Calculated properties

Q: What does a tunnelling model on r2SCAN (VASP, relaxed) give for substitutional P on Si site 3 (2 Ti, 1 Ge and 2 Si neighbors) in plane 1 of the amorphous Ti0.50(Si,Ge)0.50/Si0.5Ge0.5 interface (sample 16)?
A: The log₁₀(ρ_c in Ω·cm²) is -8.82.

Q: What does PET-MAD (a learned potential) give for an interfacial Si hop in Si(110)/SiO2 (model C, path Si³⁺-O-Si⁴⁺, across #12, Si-O-Si = 136°, strain = +3.2%)?
A: The energy of formation relative to the atom in the silicon crystal is 4.21 eV and the energy change ΔE of the diffusion jump is -0.428 eV.

Q: What does PET-MAD (a learned potential) give for boron hopping via the 137° Si³⁺–O–Si³⁺ linkage at site 6 in model B of the Si(001)–SiO2 interface?
A: The energy change ΔE of the diffusion jump is -0.515 eV and the activation energy for migration is 0.575 eV.

Task: estimate the PET-MAD (a learned potential) result for O on Re–Ir–Re(0001) under +6% strain.
Answer: O adsorption energy at 1/4 ML coverage -5.15 eV, differential O chemisorption energy (1/4 → 1/2 ML) -4.98 eV, differential O adsorption energy from 1/2 to 1 ML -3.42 eV and ν_⊥(O) at 1/4 ML 417 1/cm

Q: What does PET-MAD (a learned potential) give for a Σ27(115) grain boundary in Cu with S for its tight atom, in a 4-fold cell?
A: The segregation energy per defect is -0.348 eV, the grain boundary energy is 0.695 J/m^2 and the grain boundary expansion is 0.373 Å.

Q: What does PET-MAD (a learned potential) give for a Σ5(210) grain boundary in Cu with B in hole 1 and H in hole 3?
A: The segregation energy per defect is -0.677 eV, the grain boundary energy is -0.548 J/m^2 and the grain boundary expansion is 0.679 Å.

Task: estimate the PET-MAD (a learned potential) result for a Mo Σ3(112) grain boundary with vacancies at both the loose site and the tight site (2-fold supercell).
Answer: segregation energy per defect -0.594 eV, grain boundary energy 3.28 J/m^2 and grain boundary expansion 0.566 Å

Q: What does a tunnelling model on HSE06 with spin–orbit coupling give for wide sample 3 of the contact of amorphous Ti0.50(Si,Ge)0.50 on Si0.5Ge0.5 with Ge replaced by S at plane 5, site 8 (1 Ge and 3 Si neighbours)?
A: The log₁₀(ρ_c in Ω·cm²) is -9.29.

Q: What does PET-MAD (a learned potential) give for a (11-23) grain boundary in Ru with O substituted at the small-volume site?
A: The segregation energy per defect is -0.192 eV, the grain boundary energy is 1.51 J/m^2 and the grain boundary expansion is 0.778 Å.

Task: estimate the r2SCAN result for the Ru (10-12) GB with a vacancy at the compressed site.
Answer: segregation energy per defect -2.11 eV, grain boundary energy 1.65 J/m^2, grain boundary expansion 0.324 Å and area-specific resistance (ASR) 0.4887 fΩ m²

Task: estimate the CCSD(T) at the basis limit result for H2(H3SiO)Si-OH.
Answer: silicon–oxygen bond energy 5.720 eV and reaction energy with a CF radical -2.237 eV

Task: estimate the CCSD(T) at the basis limit result for the BF + H3C–SiH3 insertion reaction.
Answer: E(TS) − E(separated reactants) for insertion 140.34 kJ/mol, reaction energy ΔE -177.43 kJ/mol and attacker singlet/triplet gap 352.78 kJ/mol

Task: estimate the r2SCAN (VASP, relaxed, spin orbit: False) result for the Sn-doped a-Ti0.50Si0.50/Si contact (sample 8, dopant on Si site 5 in the film, coordination 6 Ti + 2 Si).
Answer: energy of segregation from the bulk 0.457 eV, change in electron Schottky barrier height -0.065 eV and change in volume relative to the undoped structure 4.87 Å3

Q: What does OrbMol (a learned potential, on PBE0 structures) give for C2F4 leaving H3Si-CF2CF3?
A: The energy barrier is 2.249 eV and the net energy change on reaction is 0.273 eV.

Task: estimate the PET-MAD (a learned potential) result for O hopping along Si³⁺-SiH2(for O)-Si⁴⁺ at a Si(111)/SiO2 interface, model A (across 22: Si-O-Si 141°) at -2.4% strain with charge -1.
Answer: defect formation energy relative to the atom in c-Si and an equally charged host -1.14 eV and energy change ΔE of the diffusion jump -0.442 eV

Q: What does r2SCAN (VASP, relaxed) give for the carbon jump from O-site NH via Si⁴⁺ to O, around site 28 (Si-O-Si bond angles 148° and 148°) in model A of the Si(001)/SiO2 interface?
A: The energy change ΔE of the diffusion jump is 0.927 eV and the activation energy for migration is 2.62 eV.